First-principles data

When the (10-14) surface of Sc2In2N (space group R-3m) is calculated with r2SCAN, the vacuum work function is 3.36 eV.
We ran PBEsol on the (10-12) surface of MoCoP2 (space group P63/mmc) (no spin) and found that its vacuum work function is 4.89 eV.